{"compound": "wurtzite Al0.67Sc0.33N(0001) thin-film capacitor with its top and bottom Pt(111) electrodes shorted together", "system": "8 cation planes thick, ordered alloy with zigzag chains of the rarer cation, fcc Pt strained to fit the film, abrupt single-domain model, with W in place of the metal of the electrode's first plane at its top interface, polarized away from the top interface, at the interface that the polarization points toward", "method": "r2SCAN+rVV10", "remark": "not checked against measurements", "areal density of contacts from the film's Al to the electrode's Pt [per nm²]": 7.2, "shortest length of contacts from the film's Al to the electrode's Pt [Å]": 2.50, "mean length of contacts from the film's Al to the electrode's Pt [Å]": 2.53, "areal density of contacts from the film's Sc to the electrode's Pt [per nm²]": 14.5, "shortest length of contacts from the film's Sc to the electrode's Pt [Å]": 2.70, "mean length of contacts from the film's Sc to the electrode's Pt [Å]": 3.11}